[r2SCAN+rVV10] Si(111):F with one F per top Si, etch step (*Si)SiF3 + Br(g) → *Si• + SiBrF3(g) (Br• breaking the last Si-Si back bond; once the site has reacted with 2 F2), surface area of 1.15 nm² per cell (remark: an adsorbed atom starts beneath the surface; without the halogen atom's spin-orbit coupling): zero-point correction to the apparent activation barrier, measured from the separated reactants = -0.01 eV, ZPE correction to the adsorption energy before reaction = 0 eV, change in zero-point energy from the separated reactants to the separated products = 0.00 eV
[r2SCAN+rVV10] amorphous-phase Y2O3, reaction Y-O + NH3 → Y-NH2 + H-O of one molecule with one Y-O bond, for one 2.19 Å Y–O bond chosen for its low-energy transition state, attacked Y coordinated by 6 O, leaving O by 3 Y, Y–O–Y angles 113° and 124° to that bond (remark: a learned potential made the glass; other bonds change too; the attacked bond doesn't fully break; includes a lasting rearrangement of the glass): ZPE of the transition state minus that of the free gas and the empty glass = -0.03 eV, zero-point contribution to the energy of reaction (referenced to the isolated molecule and pristine glass) = 0.05 eV
[r2SCAN+rVV10] amorphous-phase SnO2, reaction Sn-O + H2O → Sn-OH + H-O of one molecule with one Sn-O bond, local geometry of one site selected for a low transition state: Sn–O 1.93 Å, Sn–O–Sn 128°, 5 O nearest neighbours at the attacked Sn, 2 Sn at the leaving O (remark: a learned potential made the glass; the attacked bond doesn't fully break): ZPE of the transition state minus that of the free gas and the empty glass = 0.03 eV